Simulation summary

When the Pt_{Ni} defect in hcp Ni (P6_3/mmc, no. 194) (doped with 6.25% platinum) is calculated with GGA-PBEsol, the a-axis lattice constant is 2.472 Å, the lattice constant c is 4.060 Å, the ⟨d_NN⟩ (dopant site, 12-fold coordination) is 2.514 Å and the relative variation of the volume per atom is 3.296 %.

We ran r²SCAN on Sb substituting for Ge (4-fold site) in Ge3C (C2/m) (16.7% Sb) and found that its a-axis lattice constant is 7.886 Å, its unit cell dimension b is 7.376 Å, its lattice constant c is 6.239 Å, its d_avg (doped site to nearest atom) is 2.226 Å and its relative variation of the volume per atom is 8.464 %.